At the r2SCAN level, Ra3Sc2AmO9 in P-3m1 shows a magnetisation of 0.15 T.
At the r2SCAN level, tetragonal TiRhPdGa in I-4m2 shows an electrons per atom (filled shells, Ga 4s) of 1.2, a band centre from the Fermi level (filled shells, Ga 4s) of -7.50 eV, an electrons per atom (filled shells, Ga 4p) of 2.4 and a band centre from the Fermi level (filled shells, Ga 4p) of -3.78 eV.
At the r2SCAN level, orthorhombic La2CuAu in Amm2 shows a unscreened plasma energy of free electrons of 3.63 eV, a least unscreened plasma energy over polarisations of 3.57 eV, a lowest plasmon of 11.62 eV, a plasmonic quality −ε1/ε2 at 633 nm of 0.78, a sunlight absorbed by an opaque piece of 37 % and a daylight through a 10 nm film of 42 %.
At the r²SCAN+rVV10 level, alpha-BeCl2 in Ibam shows a quadrupole coupling size (Cl) of 19.9 MHz and a highest NQR line (Cl) of 9.95 MHz.
According to r2SCAN, monoclinic MnPd8Al2 in C2/m has a resistivity times mean free path along worst axis of 18.6 ×10⁻¹⁶ Ω m².
According to r²SCAN+rVV10, C15H17ClCuN2O2 in P-1 has an electrons per atom (filled shells, N 2p) of 3.6, a band centre from the valence band top (filled shells, N 2p) of -5.36 eV, an electrons per atom (filled shells, H 1s) of 0.6, a band centre from the valence band top (filled shells, H 1s) of -5.78 eV, an electrons per atom (filled shells, Cu 3d) of 9.3 and a band centre from the valence band top (filled shells, Cu 3d) of -2.57 eV.
At the r²SCAN+rVV10 level, monoclinic Rb2HgAuCl6 in C2/m shows an electron density of states mass of 4.6 m_e, an effective density of conduction states at 300 K of 2.5e+20 per cm³, a distance to the next conduction band of its spin of 1.50 eV, a hole mass of 2.7 m_e, a hole density of states mass of 5.3 m_e and an effective density of valence states at 300 K of 3.1e+20 per cm³.
According to r²SCAN+U shifted to the HSE06 gap, NaAlCrF6 in Imma has an onset of direct absorption at 1 per μm of 5.07 eV, a calculated onset above band gap of 1.15 eV, an onset of direct absorption at 10 per μm of 5.23 eV, a direct absorption at 589 nm of 0.00 per μm and an efficiency of an ideal solar cell 0.5 μm thick by direct absorption of 0.0 %.